Computed values

According to AM05, Cs$_2$K$_2$GaI$_5$ [No. 5] (remark: doubtful: it includes the strain energy of another functional's geometry) has an enthalpy of mixing ΔH$_{mix}$ from the I4 end members K$_4$GaI$_5$ and Cs$_4$GaI$_5$ of 10.79 meV/atom.
At the PET-MAD-S 1.6 (machine-learned potential) level, CsK$_3$GaI$_5$ [No. 1] shows an enthalpy of mixing ΔH$_{mix}$ from the I4 end members K$_4$GaI$_5$ and Cs$_4$GaI$_5$ of 11.89 meV/atom.